First-principles data

monoclinic hafnium oxide, H-Sr pair (H_{i}–Sr_{Hf}), spin state with total moment 0 μB for defect charge +1 and 1 μB for defect charge 0 | HISS (remark: one charge is never the lowest (negative U); such values missed their lab check) | effective phonon energy (charge +1, along the +1/0 configuration coordinate) 43 meV | relaxation energy (charge 0, from the geometry of charge +1) 4.71 eV | Huang Rhys factor (charge 0, from the geometry of charge +1) 160 | effective phonon energy (charge 0, along the +1/0 configuration coordinate) 29 meV